The (100) surface of PdNi3 (space group Pmmn) (4.1 Å film) was studied in DFT (PBEsol), where its surface formation energy equals 1.9 J m-2.
The (10-10) facet of zirconium nitride (ZrN) (space group P6_3/mmc) (slab thickness = 8.2 Å) was studied in DFT (PBEsol), where its surface formation energy equals 1.7 J m-2.
Within PW91, the (0001) facet of potassium phosphide (K3P) (space group P6_3/mmc) (slab thickness = 10.1 Å) (remark: doubtful: it includes the strain energy of another functional's geometry) is found to have a surface formation energy of 0.2 J m-2.
The (100) surface of Hf4N3 (space group I4/mmm) (6.8 Å film) was studied in DFT (PBEsol) (remark: doubtful: it includes the strain energy of another functional's geometry), where its surface formation energy equals 1.9 J m-2.
The (11-20) surface of VSe (space group P63/mmc) (7.3 Å film) was studied in WC (remark: not the ground state; doubtful: it includes the strain energy of another functional's geometry), where its surface formation energy equals 0.8 J m-2.
The (1 1 0) facet of lithium arsenide (Li3As) (space group Fm-3m) (slab thickness = 10.8 Å) was studied in vdW-DF (remark: doubtful: it includes the strain energy of another functional's geometry), where its surface formation energy equals 0.8 J m-2.
Within DFT (PBE), the (0 0 1) facet of bcc iron (space group Im-3m) (slab thickness = 9.9 Å) is found to have a surface formation energy of 2.5 J m-2. In experiments on Fe (Im-3m), the mean surface energy is 2 J/m² (rounded value).
The (0 0 1) facet of intermetallic Ag2CuAl2 (space group Immm) (slab thickness = 20.4 Å) was studied in revPBE+D3(BJ) (remark: doubtful: it includes the strain energy of another functional's geometry), where its surface formation energy equals 2.1 J m-2.
Within DFT-LDA, the (1 0 0) facet of titanium molybdenum carbide (TiMoC) (space group I-4m2) (slab thickness = 4.2 Å) (remark: doubtful: it includes the strain energy of another functional's geometry) is found to have a surface formation energy of 2.5 J m-2.
Within DFT (PBEsol), the (10-11) surface of BaSr4 (space group R-3m) (10.9 Å film) is found to have a surface formation energy of 0.4 J m-2.
The (0 0 1) facet of Hf3CN2 (space group Immm) (slab thickness = 19.3 Å) was studied in DFT-LDA (remark: doubtful: it includes the strain energy of another functional's geometry), where its surface formation energy equals 3.1 J m-2.
Within PBE+D3(BJ), the (1 0 0) facet of θ-alumina (space group C2/m) (slab thickness = 17.4 Å) (remark: doubtful: it includes the strain energy of another functional's geometry) is found to have a surface formation energy of 1.0 J m-2. Experimentally, Al2O3 (phase not stated) has a mean surface energy of 0.905 J/m² (face).
The (110) surface of fluorite-type Al2Cu (space group Fm-3m) (16.4 Å film) was studied in DFT (PBE), where its surface formation energy equals 1.3 J m-2.
Within PET-OMat-S (machine-learned potential), the (1 0 0) facet of Pb3SSeTe (space group I4mm) (slab thickness = 8.7 Å) is found to have a surface formation energy of 0.2 J m-2.
The (1 1 1) facet of ruthenium antimonide (Ru3Sb) (space group Pm-3m) (slab thickness = 6.8 Å) was studied in DFT (r2SCAN) (remark: doubtful: it includes the strain energy of another functional's geometry), where its surface formation energy equals 1.2 J m-2.
The (11-20) facet of silver chromium telluride (AgCrTe2) (space group R3m) (slab thickness = 8.2 Å) was studied in DFT-LDA (remark: doubtful: it includes the strain energy of another functional's geometry), where its surface formation energy equals 0.5 J m-2.